crystal; symmetry; system; method; remark; result
Zr3Ru2NbN6; P3m1; -; r2SCAN meta-GGA; -; calculated VBM–CBM gap 0.0 eV
NiAs-type TiSe; No. 194; biaxially strained by +2% in the (11-20) plane; PET-MAD-S 1.6 (machine-learned potential); without LO-TO splitting; highest-frequency Γ mode without LO–TO splitting 275 cm-1
Be3CdZn2Te6; No. 156; -; OFR2; -; electron effective mass m* 0.34 mₑ
ordered In0.5Al0.5S; No. 9; cell parameters taken from InAlSe2; DFT-LDA; -; calculated Eg (direct) 1.548 eV